{"compound": "Ba₂Ge₅N₈", "space_group": "Pmn2₁", "system": "hole carriers", "method": "HSE06+SOC", "Seebeck coefficient S at T = 300 K and doping concentration 1e+18 cm⁻³ [μV K⁻¹]": 690, "Seebeck coefficient S at T = 300 K and doping concentration 1e+19 cm⁻³ [μV K⁻¹]": 492, "Seebeck coefficient S at T = 300 K and doping concentration 1e+20 cm⁻³ [μV K⁻¹]": 294, "Seebeck coefficient S at T = 300 K and doping concentration 1e+21 cm⁻³ [μV K⁻¹]": 94}